Computed values

At the DFT-LDA level, AgBi₃O₆ in P2/m, #10 shows a formation energy of -0.98 eV/atom.
According to SevenNet-l3i5 (machine-learned potential), LaYH₄ in P4/mmm, #123 (SL with (m, n) = (1, 1)) has a formation energy of -0.65 eV/atom.
According to BEEF-vdW, Ta₂Pt₂In in I4/mmm, #139 has a formation energy of -0.41 eV/atom.
According to DFT (PBEsol), ZrTa3C4 in I4/mmm has a formation energy of -0.76 eV/atom.
According to MACE-MPA-0 (machine-learned potential), Pb₂InTaO₆ in P4/mmm, #123 has a formation energy of -1.95 eV/atom.
At the r²SCAN+rVV10 level, LaNi2B2 in C2/c shows a formation energy of -0.48 eV/atom.
At the r²SCAN+rVV10 level, CoPSe in P213 shows a formation energy of -0.48 eV/atom.
According to r2SCAN meta-GGA, Na₃LiBe₂S₄ in Cm, #8 has a formation energy of -1.30 eV/atom.
At the HSE06 hybrid DFT level, TaV₂N₃ in P4/mmm, #123 shows a formation energy of -0.55 eV/atom.
According to r2SCAN meta-GGA, CdInAsS in R3m, #160 has a formation energy of -0.58 eV/atom.
At the DFT-LDA level, CoPb₂I₆ in C2/m, #12 shows a formation energy of -0.66 eV/atom.
At the r2SCAN meta-GGA level, Pb7S5SeTe in R3m shows a formation energy of -0.65 eV/atom.